Simulation summary

transition-state theory on r2SCAN+rVV10 run on methylated amorphous SiO2 as a model for SiOCH, with 2.8 Si–CH3 nm⁻² and 1.4 OH nm⁻², reaction O-[C3H9Si]* + AlH3(NMe3) → O-AlH2(NMe3)* + [C3H9Si]H (AlH3(NMe3) = trihydrido(trimethylamine)aluminium) at a full inhibitor layer of (dimethylamino)trimethylsilane (bound by SiMe3(NMe2) + H* → SiC3H9* + C2H7N; 0.7 per nm²), A = 1.45 nm², P = 10 Pa (remark: not checked against measurements; an unconfirmed saddle; one patch of a glass that a learned potential made; the slab may have a lower form; with estimated vibrations) finished: log₁₀ of the net reaction rate per surface site (s⁻¹) at 150 °C, side reactions ignored = -6.8, log₁₀ of the net reaction rate per surface site (s⁻¹) at 250 °C, side reactions ignored = -5.9, log₁₀ of the net reaction rate per surface site (s⁻¹) at 350 °C, side reactions ignored = -5.2
transition-state theory on rev-vdW-DF2//r2SCAN+rVV10 run on amorphous HfO2 with 6.7×10¹⁴ OH/cm², reaction O-H* + Hf(NMe2)4 → O-Hf(NMe2)3* + HNMe2 (Hf(NMe2)4 = tetrakis(dimethylamido)hafnium) at a full inhibitor layer of pyrrole (bound by pyrrole + OH* → C4H4N* + H2O; 3.3 per nm²), less one molecule per cell,, A = 1.19 nm², P = 10 Pa (remark: not checked against measurements; one patch of a glass that a learned potential made; the top may be a constrained point on the way into the layer; with estimated vibrations) finished: log₁₀ of the net reaction rate per surface site (s⁻¹) at 150 °C, side reactions ignored = 0.7, log₁₀ of the net reaction rate per surface site (s⁻¹) at 250 °C, side reactions ignored = -0.6, log₁₀ of the net reaction rate per surface site (s⁻¹) at 350 °C, side reactions ignored = -1.5
transition-state theory on optB88-vdW//r2SCAN+rVV10 run on bare Cu(111), reaction Ru(tmm)(CO)3 → Ru(tmm)(CO)2* + CO* (Ru(tmm)(CO)3 = tricarbonyl(trimethylenemethane)ruthenium) at a full inhibitor layer of thiophene (bound by thiophene → C4H3S* + ½ H2; 4.7 per nm²), less one molecule per cell,, 1.48 nm² cell, gas at 10 Pa (remark: not checked against measurements; from a constrained structure, not a true saddle; the inhibitors move aside, over an unknown barrier; with estimated vibrations) finished: log₁₀ of the net reaction rate per surface site (s⁻¹) at 150 °C, side reactions ignored = -20.0, log₁₀ of the net reaction rate per surface site (s⁻¹) at 250 °C, side reactions ignored = -16.4, log₁₀ of the net reaction rate per surface site (s⁻¹) at 350 °C, side reactions ignored = -13.9
transition-state theory on optB88-vdW//r2SCAN+rVV10 run on bare W(110), reaction [C7H5O2]* + HfCl4 → Cl* + [C7H5O2]HfCl3* at a full inhibitor layer of benzoic acid (bound by PhCOOH → C7H5O2* + ½ H2; 2.0 per nm²), 1.48 nm² cell, gas at 10 Pa (remark: not checked against measurements; a higher saddle may lie on the way; from a constrained structure, not a true saddle; the constraint may raise the top; the product can fall back, so it assumes a further step that takes 1 s; with estimated vibrations) finished: log₁₀ of the net reaction rate per surface site (s⁻¹) at 150 °C, side reactions ignored = -8.2, log₁₀ of the net reaction rate per surface site (s⁻¹) at 250 °C, side reactions ignored = -9.3, log₁₀ of the net reaction rate per surface site (s⁻¹) at 350 °C, side reactions ignored = -10.0
transition-state theory on r2SCAN+rVV10 run on clean (0001) facet of Ru, reaction HfCp2Me2 → C12H15Hf* + H* (by C-H scission; HfCp2Me2 = bis(cyclopentadienyl)dimethylhafnium) at a full inhibitor layer of aniline (bound by aniline → C6H6N* + ½ H2; 1.9 per nm²), less one molecule per cell,, A = 1.57 nm², P = 10 Pa (remark: not checked against measurements; assumes that the H is carried off; with estimated vibrations) finished: log₁₀ of the net reaction rate per surface site (s⁻¹) at 150 °C, side reactions ignored = 4.1, log₁₀ of the net reaction rate per surface site (s⁻¹) at 250 °C, side reactions ignored = 4.1, log₁₀ of the net reaction rate per surface site (s⁻¹) at 350 °C, side reactions ignored = 4.1
transition-state theory on optB88-vdW//r2SCAN+rVV10 run on bare TiN(100), reaction Ru(tmm)(CO)3 → Ru(tmm)(CO)2* + CO* (Ru(tmm)(CO)3 = tricarbonyl(trimethylenemethane)ruthenium) at a full inhibitor layer of butanoic acid (bound by nPrCOOH → C4H7O2* + ½ H2; 5.6 per nm²), less one molecule per cell,, 1.78 nm² cell, gas at 10 Pa (remark: not checked against measurements; a higher saddle may lie on the way; from a constrained structure, not a true saddle; its electronic state is in doubt; with estimated vibrations) finished: log₁₀ of the net reaction rate per surface site (s⁻¹) at 150 °C, side reactions ignored = -26.9, log₁₀ of the net reaction rate per surface site (s⁻¹) at 250 °C, side reactions ignored = -22.2, log₁₀ of the net reaction rate per surface site (s⁻¹) at 350 °C, side reactions ignored = -19.0